| compound | space group | system | functional | remark | result |
|---|---|---|---|---|---|
| Fe-Pd-In compound FePd3In | Cmmm, orthorhombic | - | r2SCAN | the magnetic order is undecided | net spin moment 0.8 μB/atom |
| Cu2Mg11Zn15Te27 | R3m | - | r2SCAN | - | formation energy from the elements -0.7 eV atom⁻¹ |
| rubidium scandium zirconium oxide (RbSc9Zr4O2) | P-6m2, hexagonal | - | r2SCAN | - | bulk modulus K 72 GPa |
| Ba-La-Ga compound BaLa3Ga4 | P2_1/m, monoclinic | (001) facet | r²SCAN+rVV10 | - | surface energy 0.5 J/m^2 |
| Pd-Cu compound Pd2Cu | I4/mmm, tetragonal | (103) facet | r2SCAN | - | work function 5.1 eV |
| Ca6La5AuGa18O6S36 | P1, triclinic | - | HSE06 | - | mean atomic volume 22 A^3/atom |
| strontium platinum oxide (Sr2PtO4) | Pbam, orthorhombic | - | r2SCAN | - | formation energy from the elements -2.1 eV atom⁻¹ |
| Cu3ZnTi24Se48Br | Pm, monoclinic | - | r²SCAN+rVV10 | - | area-normalized exfoliation energy 6.6 meV Å⁻² |
| gold titanium nitride (Au2Ti4N3) | P-3m1, trigonal | - | r2SCAN | - | formation energy from the elements -1.4 eV atom⁻¹ |
| Nb6IrSn | Pm-3 | - | r2SCAN | - | bulk modulus K 197 GPa |
| Sc2CuSi2 | P4/mbm | - | r2SCAN | - | volumetric mass density 4.21 g/cm^3; decomposition energy (negative if stable) 74 meV atom⁻¹; crystal binding energy relative to isolated atoms 4.95 eV atom⁻¹; DOS at E_F 0.52 per eV per atom |
| copper nickel molybdenum oxide (Cu2Ni2Mo3O12) | Pnma, orthorhombic | - | r2SCAN | - | formation energy from the elements -1.7 eV atom⁻¹ |